{"formula": "transition state 1 of aqueous Ge-Si bond cleavage in GeH(SiH₃)₂-SiH₃, modelling SiGe, by OH⁻ as the attacking anion with N(CH₃)₄⁺ as the cation", "case": "3 further explicit waters, etchant at 1 mol/L, its parts already together, direct path with no adduct; at this point: Ge-O forms, Ge-Si breaks and H transfer", "xc": "B3LYP-D4/C-PCM", "interatomic distance r(Ge-Si) for the bond to the departing group [Å]": 3.020, "imaginary frequency (absolute value) [1/cm]": 61, "bond-forming Ge–O distance [Å]": 1.958, "entering group–reaction centre–leaving group angle [°]": 178}
{"formula": "first transition state in the aqueous cleavage of the Ge-Si bond of Ge(OH)2-Si on an edge of a ten-atom cage cut from silicon and capped with H, as on a (100) face, with Si elsewhere (a cluster model of SiGe) by HF", "case": "3 further explicit waters, etchant at 1 mol/L, associative path; at this point: Ge-F forms", "xc": "B3LYP-D4/C-PCM", "interatomic distance r(Ge-Si) for the bond to the departing group [Å]": 2.399, "imaginary frequency (absolute value) [1/cm]": 87, "bond-forming Ge–F distance [Å]": 2.516, "entering group–reaction centre–leaving group angle [°]": 80}
{"formula": "transition state in the aqueous oxidation of the Ge-Si bond of GeH3-SiH3 (a cluster model of SiGe) by H2O2 with HCl", "case": "3 further explicit waters, etchant at 1 mol/L, its parts already together, one-step oxidation; at this point: Ge-O forms, Si-O forms, Ge-Si breaks, O-O breaks and 2 H transfers", "xc": "B3LYP-D4/C-PCM", "interatomic distance r(Ge-Si) for the bond to the departing group [Å]": 2.458, "imaginary frequency (absolute value) [1/cm]": 369, "bond-forming Ge–O distance [Å]": 2.746, "entering group–reaction centre–leaving group angle [°]": 43}
{"formula": "fourth transition state in the aqueous oxidation of the Ge-Si bond of Ge(OH)3-SiH3 (a cluster model of SiGe) by H2O2 with HF", "case": "3 further explicit waters, etchant at 1 mol/L, its parts already together, multistep oxidation; at this point: Ge-O forms, O-O breaks and 2 H transfers", "xc": "B3LYP-D4/C-PCM", "interatomic distance r(Ge-Si) for the bond to the departing group [Å]": 4.818, "imaginary frequency (absolute value) [1/cm]": 491, "bond-forming Ge–O distance [Å]": 2.319, "entering group–reaction centre–leaving group angle [°]": 51}
{"formula": "intermediate in the aqueous oxidation of the Ge-Si bond of GeH2F-SiH3 (a cluster model of SiGe) by peracetic acid", "case": "3 further explicit waters, etchant at 1 mol/L, multistep oxidation; at this point: with the bond whole", "xc": "B3LYP-D4/C-PCM", "interatomic distance r(Ge-Si) for the bond to the departing group [Å]": 2.405}
{"formula": "the second intermediate in the aqueous oxidation of the Ge-Si bond of GeH(SiH3)(OH)-SiH3 (a cluster model of SiGe) by H2O2 with HCl", "case": "3 further explicit waters, etchant at 1 mol/L, its parts already together, multistep oxidation; at this point: with the bond broken and nothing in its place", "xc": "B3LYP-D4/C-PCM", "interatomic distance r(Ge-Si) for the bond to the departing group [Å]": 4.953}
{"formula": "the fourth intermediate in the aqueous oxidation of the Ge-Si bond of Ge(OH)3-SiH3 (a cluster model of SiGe) by peracetic acid with HF", "case": "3 further explicit waters, etchant at 1 mol/L, its parts already together, multistep oxidation; at this point: with the bond broken and nothing in its place", "xc": "B3LYP-D4/C-PCM", "interatomic distance r(Ge-Si) for the bond to the departing group [Å]": 4.477}
{"formula": "first transition state in the aqueous oxidation of the Ge-Si bond of Ge(OH)3-SiH3 (a cluster model of SiGe) by peracetic acid", "case": "3 further explicit waters, etchant at 1 mol/L, multistep oxidation; at this point: Si-O forms, Ge-Si breaks and 3 H transfers", "xc": "B3LYP-D4/C-PCM", "interatomic distance r(Ge-Si) for the bond to the departing group [Å]": 2.442, "imaginary frequency (absolute value) [1/cm]": 538}
{"formula": "the first transition state in the aqueous oxidation of the Ge-Si bond of GeH2(OH)-SiH3 (a cluster model of SiGe) by peracetic acid with HF", "case": "3 further explicit waters, etchant at 1 mol/L, its parts already together, multistep oxidation; at this point: Si-O forms", "xc": "B3LYP-D4/C-PCM", "interatomic distance r(Ge-Si) for the bond to the departing group [Å]": 2.396, "imaginary frequency (absolute value) [1/cm]": 74}